Calculations on Ca8Gd15AgO32 (C2/m) with r2SCAN meta-GGA yield an atomic volume of 16.3 Å3/atom.
With r²SCAN+rVV10, we obtain for Sr$_{3}$PbSe$_{3}$S (Pm$\bar{3}$m) an atomic volume of 29.3 Å3/atom.
With r2SCAN meta-GGA, we obtain for Y2Pt5Ga4 (Pnnm) an atomic volume of 18.5 Å3/atom.
Calculations on Tl$_{4}$Ti$_{3}$O$_{8}$ (P$\bar{3}$m1) with r2SCAN meta-GGA yield an atomic volume of 18.9 Å3/atom.